DFT-r2SCAN gives PaTa (P4/nmm, No. 129) a ΔEf of 0.10 eV/atom.
DFT-r2SCAN gives HgBeSiO4 (I-4, No. 82) a ΔEf of -2.24 eV/atom.
r2SCAN+rVV10 gives HfTiHSe (P4/nmm, No. 129) a ΔEf of -0.84 eV/atom.
DFT-r2SCAN predicts that Ca2PbSnSi2O10 (P-1, No. 2) has a ΔEf of -2.56 eV/atom.
DFT-r2SCAN gives Mn8Co15AuSn8 (F-43m) a ΔEf of -0.13 eV/atom.
r2SCAN+U predicts that Al2VO4 (Imma, No. 74) has a ΔEf of -2.99 eV/atom.
DFT-r2SCAN gives Sc2B2Bi (P-6m2, No. 187) a ΔEf of -0.69 eV/atom.
r2SCAN+rVV10 gives Ta2Se5 (P21/m) a ΔEf of -0.80 eV/atom.
DFT-r2SCAN predicts that ordered Hf2.5Zr1.5N (Ibam, No. 72) has a ΔEf of -0.73 eV/atom.
r2SCANh gives Be13C5N2 (P4/mmm, No. 123) a ΔEf of -0.50 eV/atom.
DFT-HSE06 predicts that SrLa2AlO4N (I4/mcm, No. 140) has a ΔEf of -2.76 eV/atom.
DFT-r2SCAN predicts that MoN (P63/mmc, No. 194) has a ΔEf of -0.50 eV/atom. When MoN (phase not stated) is measured, the formation enthalpy is -17 kcal/mol.
rev-vdW-DF2 gives PtRhSe2IF (P-1) a ΔEf of -0.56 eV/atom.
DFT-r2SCAN gives NaC6 (P6/mmm, No. 191) a ΔEf of 0.01 eV/atom.
DFT-r2SCAN gives TlSc5O8 (C2/m, No. 12) a ΔEf of -3.40 eV/atom.
r2SCAN+rVV10 gives Cs2Cu2SnSe4 (Ibam, No. 72) a ΔEf of -0.79 eV/atom.